Computed values

Formula  Symmetry  Method  Average distance from the N site to its 4 nearest neighbors [angstrom]
ordered Ga0.5Al0.5N  Cm  r²SCAN  1.920
In2AlNAs2  Cm  r²SCAN  2.155